First-principles data

Calculations on BaSrBi4O12 (C2/m) (+1.6% biaxial strain in the (001) plane, other dimensions held) with GGA-PBEsol yield an average electron effective mass of 0.40 m_e.
Calculations on tetrataenite (FeNi) (+2.4% [001] uniaxial strain) with r2SCAN meta-GGA yield a density of electronic states g(E) within roughly 0.2 eV on either side of the Fermi level of 0.559 states/eV per atom, an average Fermi velocity of 5.364 10⁵ m/s, a near-EF spin polarization of -50.79 % and a maximum site-projected spin moment of 2.842 μB. When unstrained Fe0.5Ni0.5 (alloy, Fm-3m) is measured, the ordered moment is 2.6 μB (for Fe, neutron diffraction and magnetometry).
Calculations on Br₆GePb₂ (R3̄m) with rev-vdW-DF2 yield a K0 of 18 GPa.
With HSE06 hybrid DFT, we obtain for Ge2SnSiO8 (Pmmm) (-1% uniaxial strain along [001]) a calculated energy band gap of 3.7 eV.
With GGA-PBEsol, we obtain for InMg₄PdPt₂ (R3̄m) an E_form of -0.6 eV per atom.
With HSE06+D3, we obtain for C₄H₇BrINS₂ (Cc) (-3% [100] uniaxial strain) a maximum first-shell bond length around sulfur of 1.809 Å.
Calculations on ordered PbSe₀.₈Te₀.₂ (P6₃/mmc) with GGA-PBEsol yield an E_form of -0.4 eV per atom.
Calculations on C₆H₁₆ClN (P31c) (under 0.5 GPa) with r2SCAN+D3(BJ) yield a volume change of -3.453 %.
Calculations on TaCo4Al3 (P4/mmm) with r2SCAN meta-GGA yield a density of electronic states g(E) within roughly 0.2 eV on either side of the Fermi level of 0.361 states/eV per atom.
Calculations on H₆PdSr (R3̄m) with HSE06 hybrid DFT yield a calculated direct band gap of 3.546 eV and a median ħω of optical transitions of 6.408 eV.
With GGA-PBEsol, we obtain for Ti4PbSiN2 (P2/m) an average volume per atom of 14 Å3/atom.
With r2SCAN+D3(BJ), we obtain for NO2 (P21/c) (remark: doubtful) a reciprocal of the direction-averaged inverse hole effective mass of 1.329 m_e.
With HSE06 hybrid DFT, we obtain for ordered MgZr₀.₅Ti₀.₅O₃ (R3) a strong optical absorption onset E_onset at 10 μm⁻¹ of 5.453 eV, a reflectivity at 589 nm of 11.71 %, a n at 589 nm of 2.041, an extinction coefficient κ (λ = 589 nm) of 0.000, a n at 193 nm of 2.219 and an extinction coefficient κ (λ = 193 nm) of 0.903.
Calculations on V2FeCu5 (P-4m2) with DFT-LDA (remark: doubtful: it includes the strain energy of another functional's geometry) yield an E_form of 0.1 eV per atom.
With evGW0@PBEsol, we obtain for ordered CaHf₀.₅Ti₀.₅O₃ (I4/m) (under 6 GPa) a calculated energy band gap of 5.4 eV.
With GGA-PBEsol, we obtain for ordered Sc₀.₆Ga₀.₄N (I4̄m2) (-1.2% equibiaxial strain in (001)) an average volume per atom of 13 Å3/atom.
With r2SCAN meta-GGA, we obtain for AuRhTa (I4mm) (-1.2% equibiaxial strain in (001)) a reflectivity at 589 nm of 45.97 %, a n at 589 nm of 4.436, an extinction coefficient κ (λ = 589 nm) of 1.813, a n at 193 nm of 1.568 and an extinction coefficient κ (λ = 193 nm) of 2.291.
Calculations on Ni₂Pt₁₂Ru (I4/m) with SevenNet-0 (machine-learned potential) yield a K0 of 219 GPa.
Calculations on Rh7Au2 (P-31m) with PBEsol+DMFT yield a max. long-lived d moment (PM state) of 0.257 μB, a largest instantaneous d-shell magnetic moment of 1.316 μB and an effective mass enhancement of 1.263.
With r2SCAN meta-GGA, we obtain for AgAlSiTe₄ (I4̄) (+0.8% [001] uniaxial strain) a calculated direct band gap of 1.943 eV.
Calculations on CrIr₃ (Pm3̄m) (+1.5% [111] uniaxial strain) with OFR2 yield a density of electronic states g(E) within roughly 0.2 eV on either side of the Fermi level of 0.716 states/eV per atom, an average Fermi velocity of 5.722 10⁵ m/s, a near-EF spin polarization of 40.34 %, a maximum site-projected spin moment of 1.962 μB, a strain energy per atom of 5.953 meV per atom and a uniaxial tensile stress (negative in compression) of 9.338 GPa.
Calculations on AlBiMg₂O₆ (R3) with MACE-MPA-0 (machine-learned potential) yield an elastic stiffness constant C44 of 81.52 GPa, a VRH Poisson's ratio of 0.279, a polycrystalline longitudinal elastic wave velocity vl of 6.945 km s⁻¹, a shear sound speed (polycrystalline) of 3.845 km s⁻¹ and a θD from elastic constants of 572.1 K.
With GGA-PBEsol, we obtain for L12 FePt₃ (Pm3̄m) (under 10 GPa) (remark: not the ground state) a calculated energy band gap of 0.0 eV.
Calculations on In₂Pt₅Sc (I4/mmm) with DFT-LDA yield a calculated energy band gap of 0.0 eV.
With GGA-PBEsol, we obtain for Al₆CoRh₅ (Cmmm) a density of electronic states g(E) within roughly 0.4 eV on either side of the Fermi level of 0.350 states/eV per atom, a VRH shear modulus G of 108.8 GPa, an E_VRH of 278.0 GPa, a VRH Poisson's ratio of 0.278, a polycrystalline longitudinal elastic wave velocity vl of 6.683 km s⁻¹ and a shear sound speed (polycrystalline) of 3.706 km s⁻¹.
With r2SCAN meta-GGA, we obtain for ordered Al₀.₁₂₅In₀.₃₇₅Ga₀.₅As₀.₇₅Sb₀.₂₅ (Pm) an average volume per atom of 26 Å3/atom.
With GGA-PBEsol, we obtain for Au₃Pt₄Si (P4/mmm) (under 9 GPa) an average volume per atom of 15 Å3/atom.
Calculations on GeLi₂S₄Zn (C2) with GW (G0W0@HSE06) yield a calculated energy band gap of 4.8 eV. In experiments on GeLi2S4Zn (α, orthorhombic), the band gap is 4.07 eV.
Calculations on ordered HfCuGe₀.₅Si₀.₅Sb (P4̄m2) with HSE06 hybrid DFT yield an elastic stiffness constant C33 of 127.0 GPa, an elastic stiffness constant C44 of 63.40 GPa, a VRH Poisson's ratio of 0.268, a polycrystalline longitudinal elastic wave velocity vl of 4.465 km s⁻¹, a shear sound speed (polycrystalline) of 2.515 km s⁻¹ and a θD from elastic constants of 315.8 K.
With r2SCAN meta-GGA, we obtain for Fe₅Hf (F4̄3m) an elastic stiffness constant C44 of 103.2 GPa, a maximum site-projected spin moment of 3.038 μB, an orbital magnetic moment μL of the most magnetic species of 0.043 μB, a VRH Poisson's ratio of 0.263, a polycrystalline longitudinal elastic wave velocity vl of 5.543 km s⁻¹ and a shear sound speed (polycrystalline) of 3.145 km s⁻¹.
With HSE06 hybrid DFT, we obtain for Ge₃Y (Cmcm) (+1% equibiaxial strain in (100)) a density of electronic states g(E) within roughly 0.2 eV on either side of the Fermi level of 0.294 states/eV per atom, a strain energy per atom of 1.958 meV per atom and a direction-averaged in-plane stress σip (positive for tension) of 1.377 GPa.
With HSE06 hybrid DFT, we obtain for CoPbSc₂ (P4/mmm) a calculated energy band gap of 0.0 eV.